* ordered SnSe₀.₅Te₀.₅, two-dimensional (2D) nanosheet: rMS-RPBEl ionization energy 3.83 eV
* Bi2O2ClBr, sheet, -1% biaxial strain in its plane: HSE06 (remark: doubtful) ionization energy 7.99 eV
* WMo2S6, sheet, +4.5% biaxial strain in its plane: MS2 ionization energy 5.80 eV
* AlB₃N₂P₂, two-dimensional (2D) nanosheet: LDA (remark: doubtful) ionization energy 5.58 eV
* CuCl2, sheet: r2SCAN+D4 ionization energy 7.11 eV
* GeSb₂Te₄, two-dimensional (2D) nanosheet: HSE06@PBE (remark: doubtful) ionization energy 5.15 eV
* Cl₂Mg, two-dimensional (2D) nanosheet: WC ionization energy 8.28 eV
* OTl₂, two-dimensional (2D) nanosheet: GGA-PBEsol ionization energy 4.86 eV
* Se₈Sn₃Ti, two-dimensional (2D) nanosheet, +0.75% uniaxial strain in its plane, at right angles to a shortest lattice vector: HSE06 ionization energy 6.25 eV
* Sn4Se3Te, sheet, +0.75% biaxial strain in its plane: GGA-PBEsol ionization energy 4.18 eV
* InS, two-dimensional (2D) nanosheet: GGA-PBEsol ionization energy 6.42 eV
* SnS2, sheet: HSE06@PBE ionization energy 7.37 eV